DFT results

[phonons at Γ and the response to a field (r2SCAN+rVV10)] potassium tetraselenoantimonate (K3SbSe4) (space group R3c, no. 161): ε_static as supplied to AMSET = 7.4, effective polar optical phonon energy = 18 meV
[phonons at Γ and the response to a field (r2SCAN+U)] scheelite-type barium tungstate: ε_static as supplied to AMSET = 8.7, effective polar optical phonon energy = 35 meV
[phonons at Γ and the response to a field (r2SCAN+U)] rubidium ditungstate (Rb2W2O7) (space group P21/c, no. 14): ε_static as supplied to AMSET = 14.3, effective polar optical phonon energy = 50 meV
[phonons at Γ and the response to a field (r2SCAN+rVV10)] K2GeSe3 (space group P-1, no. 2): ε_static as supplied to AMSET = 7.5, effective polar optical phonon energy = 19 meV